Simulation summary

WO₃ in P4̄2₁m by CHGNet 0.3.0 (machine-learned potential) (remark: doubtful) -> ΔE relative to P4/ncc -0.570 meV per atom